First-principles data

Compound  System  Theory  Remark  Result
α-cristobalite SiO2(101) slab with 4.9 single Si–OH groups per square nanometer of surface  reaction Ta-O-H* + ZnEt2 → Ta-O-ZnEt* + C2H6 (next cycle's ligand exchange; following O-H* + TaCl5 → O-TaCl4* + HCl and then O-TaCl4* + H2O → O-TaCl3(OH)* + HCl and then O-TaCl3(OH)* + H2O → O-TaCl2(OH)2* + HCl and then O-TaCl2(OH)2* + H2O → O-TaCl(OH)3* + HCl and then O-TaCl(OH)3* + H2O → O-Ta(OH)4* + HCl; the grafted Ta is bonded to one O and one OH of the surface), A_cell = 1.63 nm²  HSE06-D3(BJ)//r²SCAN+rVV10 with a ωB97M-V cluster correction  r2SCAN+rVV10 missed its lab check on barriers  activation barrier (from the adsorbed state) 0.38 eV; transition-state energy (relative to the separated reactants) -0.38 eV; reverse barrier (from an intermediate) 1.48 eV; overall barrier (largest rise from any state to a later one, desorption included) 0.38 eV
Ge(111):H (1 H per top Ge)  etch step (*Ge)3GeH + F(g) → (*Ge)3Ge• + HF(g) (F• taking H), A_cell = 1.25 nm²  r²SCAN+rVV10  this method missed its lab check on barriers; a lower path may exist; no saddle was found; semilocal DFT tends to lower or remove radicals' barriers  activation barrier (from the start of the path) 0.00 eV